First-principles data

fluorine interstitial (F_i) in amorphous In-Ga oxide with In:Ga = 2:1, site average by DD-PBE0 + transition-state theory with r2SCAN prefactors (remark: a learned potential made the glass; not checked against measurements; a lower hop is often missed; one hop doesn't show how mobile it is; leaves out hops that are too fast for the theory, which lowers the mean) -> log10(rate/s⁻¹) of the lowest-barrier F hop to a new site, q = -1, T = 100 °C -1.2, log10(rate/s⁻¹) of the lowest-barrier F hop to a new site, q = -1, T = 250 °C 2.8, log10(rate/s⁻¹) of the lowest-barrier F hop to a new site, q = -1, T = 400 °C 5.1
low-density amorphous InGaZnO4 (mass density 5.53 g/cm³) containing an O_i defect, site average by HSE06 + transition-state theory with r2SCAN prefactors (remark: a learned potential made the glass; not checked against measurements; it may sooner change its charge at most sites; a lower hop is often missed) -> log10 of the O-O bond-switching rate per second to another O pair over the lowest barrier, charge 0, T = 100 °C -7.5, log10 of the O-O bond-switching rate per second to another O pair over the lowest barrier, charge 0, T = 250 °C -1.6, log10 of the O-O bond-switching rate per second to another O pair over the lowest barrier, charge 0, T = 400 °C 1.7